First-principles data

When atomic Ru adsorbed on Ru/Si-terminated CsCl-type RuSi(110) precovered with 14.4 Ru per nm² (periodic surface cell of 0.97 square nanometres) is calculated with RPBE//rev-vdW-DF2 (remark: the same calculation in rev-vdW-DF2 missed its lab check on clean surfaces; the surface itself rearranges; the program warned about an electronic state), the formation energy relative to Ru(s) is -0.11 eV and the shift in adsorption energy vs. the clean surface (positive if weaker) is -1.74 eV.
When Ni(CH3CH(CH2)CH3)(tmeda)Cl adsorbed on Al-terminated Ni2Al3(10-11) (tmeda: tetramethylethylenediamine) is calculated with rev-vdW-DF2 (remark: this method missed its lab check; some starts fell apart, so it may be short-lived), the ΔE$_f$ (vs. Ni(s), CH$_4$(g), NH$_3$(g), HCl(g), H$_2$(g)) is 6.82 eV.
We ran DFT-r2SCAN on substitutional N on an O site near the amorphous HfO$_2$/amorphous In$_3$GaZn$_2$O$_8$ interface (0.5 Å into the amorphous HfO2 from interface 1, at a site bonded to 2 Hf + 1 In + 1 Zn, Fermi level at the VBM of amorphous In3GaZn2O8, against N2 molecules and O2 molecules) (remark: one site in one model; includes a wider rearrangement of the stack; not converged with the cell's size; not checked against measurements) and found that its E$_{form}$(q = +5) is 2.79 eV, its E$_{form}$(q = +4) is 3.10 eV and its E$_{form}$(q = +3) is 4.07 eV.
We ran r2SCAN+rVV10//rev-vdW-DF2 on cyclo-CH$_2$CH$_2$CH$_2$CH$_2$CH adsorbed on the Al/Ru-terminated RuAl(110) surface (remark: the same calculation in rev-vdW-DF2 missed its lab check; the slab's lower magnetic state isn't used) and found that its formation energy relative to CH$_4$(g) and H$_2$(g) is 3.51 eV.
We ran optB88-vdW//rev-vdW-DF2 on CHOH adsorbed on the Ru(10-15) surface with 1.8 preadsorbed acetylacetonate ligands per nm² (1.69 nm² cell, acac: acetylacetonate) (remark: the same calculation in rev-vdW-DF2 missed its lab check on clean surfaces) and found that its ΔE$_{form}$ with CH$_4$, H$_2$O and H$_2$ gases as the energy reference is 0.84 eV.
When CH2CCH adsorbed on Al-terminated NiAl(100) is calculated with r2SCAN+rVV10//rev-vdW-DF2 (remark: the same calculation in rev-vdW-DF2 missed its lab check), the formation energy relative to CH$_4$(g) and H$_2$(g) is 2.53 eV.
We ran r2SCAN+rVV10 on the H interstitial near the amorphous Al$_2$O$_3$/monolayer WSe$_2$ interface (0.4 Å into the monolayer WSe2 from interface 2, bonded to 1 O at charge +1, bonded to 1 Al at charge -1, Fermi level at the VBM of monolayer WSe2, against H2 molecules) (remark: one site in one model; includes a wider rearrangement of the stack; not converged with the cell's size; its depth differs with its charge; not checked against measurements) and found that its E$_{form}$(q = +1) is -0.27 eV.
We ran optB86b-vdW on r2SCAN geometries on a neutral Al vacancy in ScAl in Pm-3m (remark: not checked against measurements) and found that its defect formation energy with the Al chemical potential set to bulk Al is 1.44 eV.
We ran DFT-HSE06 on interstitial hydrogen near the interface between HfO$_2$ and Ge(001) (3.9 Å into the Ge from interface 1, the upper (001) face of Ge against HfO2, bonded to 1 Ge at charge +1, bonded to 1 Ge at charge -1, Fermi level at the VBM of Ge, against H2 molecules) (remark: one site in one model; its depth differs with its charge; not checked against measurements) and found that its E$_{form}$(q = -1) is 1.78 eV.
When interstitial H near the pseudomorphic Al$_{0.5}$Ga$_{0.5}$N/GaN(0001) interface (2.6 Å into the Al0.5Ga0.5N from interface 2, the N face, (000-1), of GaN against Al0.5Ga0.5N, bonded to 1 Ga + 1 N at charge +1, bonded to 1 Al + 2 Ga at charge -1, Fermi level at the VBM of GaN, against H2 molecules) is calculated with DFT-HSE06 (remark: one site in one model; not checked against measurements), the E$_{form}$(q = +1) is -0.59 eV, the E$_{form}$(q = 0) is 2.99 eV and the E$_{form}$(q = -1) is 4.77 eV.
When SiI$_2$CH$_3$ adsorbed on the Si/Ti termination of Ti$_5$Si$_3$(0001) is calculated with optB88-vdW//rev-vdW-DF2 (remark: the same calculation in rev-vdW-DF2 missed its lab check; the program warned about an electronic state), the ΔE$_{form}$ (ref. CH$_4$(g), SiH$_4$(g), HI(g), H$_2$(g)) is -4.15 eV.
When CH$_3$O adsorbed on Rh(111) with an F precoverage of 9.9 nm⁻² (periodic surface cell of 1.01 square nanometres) is calculated with RPBE//rev-vdW-DF2 (remark: the same calculation in rev-vdW-DF2 missed its lab check on clean surfaces), the ΔE$_{form}$ with CH$_4$, H$_2$O and H$_2$ gases as the energy reference is 1.68 eV and the shift in adsorption energy vs. the clean surface (positive if weaker) is 0.01 eV.